{"formula": "wurtzite AlN alloyed with Mg and W at 6.25% and 2.08% of the cation sites, respectively", "case": "stress-free, one quasi-random Al44Mg3WN48 cell", "xc": "LDA", "c-axis longitudinal acoustic velocity with piezoelectric stiffening [km s⁻¹]": 10.08}
{"formula": "wurtzite GaN with 33.3% Sc on the cation sublattice", "case": "(0001) film at +2% biaxial strain, one quasi-random Ga32Sc16N48 cell", "xc": "LDA", "remark": "not checked against measurements", "c-axis longitudinal acoustic velocity with piezoelectric stiffening [km s⁻¹]": 6.74}
{"formula": "wurtzite GaN with 16.7% Er on the cation sublattice", "case": "stress-free, one quasi-random Ga40Er8N48 cell", "xc": "LDA", "remark": "not checked against measurements", "c-axis longitudinal acoustic velocity with piezoelectric stiffening [km s⁻¹]": 6.63}
{"formula": "wurtzite Al0.67Sc0.33N with 8.33% Y on the cation sublattice", "case": "(0001) film at -1% biaxial strain, one quasi-random Al28Sc16Y4N48 cell", "xc": "r2SCAN+rVV10", "remark": "not checked against measurements", "c-axis longitudinal acoustic velocity with piezoelectric stiffening [km s⁻¹]": 8.48}
{"formula": "wurtzite AlN with 16.7% Fe on the cation sublattice", "case": "stress-free, one quasi-random Al40Fe8N48 cell", "xc": "r2SCAN", "remark": "an electronic state is unsure", "c-axis longitudinal acoustic velocity with piezoelectric stiffening [km s⁻¹]": 10.24}
{"formula": "wurtzite BeO with 8.33% Mg on the cation sublattice", "case": "stress-free, one quasi-random Be44Mg4O48 cell", "xc": "r2SCAN", "remark": "not checked against measurements", "c-axis longitudinal acoustic velocity with piezoelectric stiffening [km s⁻¹]": 11.80}
{"formula": "hexagonal wurtzite ZnO with 2.08% oxygen deficiency in the form of uncompensated vacancies", "case": "stress-free, Zn48O47 cell", "xc": "LDA", "remark": "not checked against measurements", "c-axis longitudinal acoustic velocity with piezoelectric stiffening [km s⁻¹]": 6.44}
{"formula": "wurtzite ZnO with 8.33% Cd on the cation sublattice", "case": "stress-free, one quasi-random Zn44Cd4O48 cell", "xc": "PBEsol", "remark": "not checked against measurements; the gap is narrow, which makes responses unsure", "c-axis longitudinal acoustic velocity with piezoelectric stiffening [km s⁻¹]": 6.13}
{"formula": "wurtzite AlN with Mg on 4.17% of the cation sites and Ta on 2.08% of the cation sites", "case": "stress-free, one quasi-random Al45Mg2TaN48 cell", "xc": "HSE06", "c-axis longitudinal acoustic velocity with piezoelectric stiffening [km s⁻¹]": 10.47}
{"formula": "wurtzite Al0.67Sc0.33N with Y on 16.7% of the cation sites", "case": "(0001) film at -3% biaxial strain, one quasi-random Al24Sc16Y8N48 cell", "xc": "r2SCAN+rVV10", "remark": "not checked against measurements", "c-axis longitudinal acoustic velocity with piezoelectric stiffening [km s⁻¹]": 8.07}
{"formula": "wurtzite ZnO with 25% Be on the cation sublattice", "case": "(0001) film at -1% biaxial strain, one quasi-random Zn36Be12O48 cell", "xc": "PBEsol", "remark": "not checked against measurements", "c-axis longitudinal acoustic velocity with piezoelectric stiffening [km s⁻¹]": 6.99}
{"formula": "wurtzite GaN with 8.33% Gd on the cation sublattice", "case": "(0001) film at +1% biaxial strain, one quasi-random Ga44Gd4N48 cell", "xc": "LDA", "remark": "not checked against measurements", "c-axis longitudinal acoustic velocity with piezoelectric stiffening [km s⁻¹]": 7.22}
{"formula": "wurtzite GaN alloyed with Mg and Hf at 8.33% and 8.33% of the cation sites, respectively", "case": "(0001) film at 0% biaxial strain, one quasi-random Ga40Mg4Hf4N48 cell", "xc": "r2SCAN+rVV10", "remark": "not checked against measurements", "c-axis longitudinal acoustic velocity with piezoelectric stiffening [km s⁻¹]": 7.32}
{"formula": "wurtzite GaN with Sc on 16.7% of the cation sites", "case": "(0001) film at 0% biaxial strain, one quasi-random Ga40Sc8N48 cell", "xc": "PBEsol", "remark": "not checked against measurements", "c-axis longitudinal acoustic velocity with piezoelectric stiffening [km s⁻¹]": 7.40}
{"formula": "wurtzite GaN alloyed with Sr and Ti at 4.17% and 4.17% of the cation sites, respectively", "case": "stress-free, one quasi-random Ga44Sr2Ti2N48 cell", "xc": "LDA", "remark": "not checked against measurements", "c-axis longitudinal acoustic velocity with piezoelectric stiffening [km s⁻¹]": 7.69}
{"formula": "wurtzite ZnO alloyed with Li and B at 25% and 25% of the cation sites, respectively", "case": "stress-free, one quasi-random Zn24Li12B12O48 cell", "xc": "HSE06", "remark": "not checked against measurements", "c-axis longitudinal acoustic velocity with piezoelectric stiffening [km s⁻¹]": 5.28}
{"formula": "wurtzite AlN with Zn on 8.33% of the cation sites and Si on 8.33% of the cation sites", "case": "(0001) film at +1% biaxial strain, one quasi-random Al40Zn4Si4N48 cell", "xc": "LDA", "remark": "not checked against measurements", "c-axis longitudinal acoustic velocity with piezoelectric stiffening [km s⁻¹]": 10.26}
{"formula": "wurtzite AlN alloyed with Sr and Ti at 4.17% and 4.17% of the cation sites, respectively", "case": "stress-free, one quasi-random Al44Sr2Ti2N48 cell", "xc": "LDA", "c-axis longitudinal acoustic velocity with piezoelectric stiffening [km s⁻¹]": 10.07}
{"formula": "wz-AlN", "case": "stress-free", "xc": "PBEsol", "c-axis longitudinal acoustic velocity with piezoelectric stiffening [km s⁻¹]": 10.84}
{"formula": "wurtzite Al0.75Sc0.25N with 8.33% B on the cation sublattice", "case": "(0001) film at +3% biaxial strain, one quasi-random Al32Sc12B4N48 cell", "xc": "r2SCAN", "remark": "not checked against measurements", "c-axis longitudinal acoustic velocity with piezoelectric stiffening [km s⁻¹]": 8.90}
{"formula": "wurtzite AlN with 16.7% Lu on the cation sublattice", "case": "(0001) film at 0% biaxial strain, one quasi-random Al40Lu8N48 cell", "xc": "r2SCAN+rVV10", "remark": "not checked against measurements", "c-axis longitudinal acoustic velocity with piezoelectric stiffening [km s⁻¹]": 8.21}
{"formula": "wurtzite ZnO alloyed with Li and Al at 25% and 25% of the cation sites, respectively", "case": "stress-free, one quasi-random Zn24Li12Al12O48 cell", "xc": "LDA", "remark": "not checked against measurements", "c-axis longitudinal acoustic velocity with piezoelectric stiffening [km s⁻¹]": 6.81}
{"formula": "wurtzite AlN alloyed with Mg and Zr at 8.33% and 8.33% of the cation sites, respectively", "case": "(0001) film at 0% biaxial strain, one quasi-random Al40Mg4Zr4N48 cell", "xc": "r2SCAN", "remark": "not checked against measurements", "c-axis longitudinal acoustic velocity with piezoelectric stiffening [km s⁻¹]": 9.85}
{"formula": "wurtzite AlN alloyed with Ca and Zr at 25% and 25% of the cation sites, respectively", "case": "stress-free, one quasi-random Al24Ca12Zr12N48 cell", "xc": "LDA", "c-axis longitudinal acoustic velocity with piezoelectric stiffening [km s⁻¹]": 7.01}